Simulation summary

crystal  symmetry  case  functional  remark  result  experiment
FeMn4Ge3  P-31m, No. 162  -  r2SCAN  -  density 7.39 g/cm³; energy above competing phases -6 meV/atom; cohesive energy 3.83 eV/atom; states at Fermi level 0.38 per eV per atom  -
rock-salt NaCl  -  -  HSE06  -  calculated least direct gap 6.55 eV  band gap = 9.1 eV
Al2MgS4  I-4, No. 82  -  r2SCAN+rVV10  -  net moment 0.00 μB/atom  -
A15 IrTi3 (211)  -  -  PBEsol  -  work function 3.87 eV  -
spinel MgY2S4  -  -  HSE06  -  calculated least direct gap 2.78 eV; calculated band gap with spin-orbit coupling 2.74 eV  MgY2S4 (phase not stated): band gap = 2.38 eV (monoclinic)
Fe9O10  P-1, No. 2  double counting: fixed, bands: pbesol, kelvin: 600  PBEsol+DMFT at 600 K with a fixed double counting, paramagnetic  -  paramagnet's gap by DMFT 0.0 eV; paramagnet's largest lasting local moment along one axis by DMFT 4.12 μB; largest instantaneous local moment along one axis by DMFT 4.17 μB  -
Co5Mn6Ge  Cmmm, No. 65  -  r2SCAN  -  volume 12.1 Å³/atom  -
ClF3  Pnma  -  r2SCAN+rVV10  -  net moment 0.00 μB/atom  -
V2OF8  P2/c, No. 13  -  a test of r2SCAN+U's magnetic order (no splitting calculated)  not an altermagnet  mean altermagnetic splitting in HSE06 0.000 eV  -
AlTi2N MAX phase (0001)  -  -  r2SCAN  -  surface energy 2.37 J/m2  -
Ga6Ni4Y  P-6m2, No. 187  -  r2SCAN+DMFT at 600 K with a fixed double counting  -  magnetic ions' share of the states at the poorer edge of the gap by DMFT, taken as 0 if there is no gap or a wide band sets it 0.00 %  -
parawollastonite (CaSiO3)  P21/c, No. 14  -  r2SCAN  -  net moment 0.00 μB/atom  -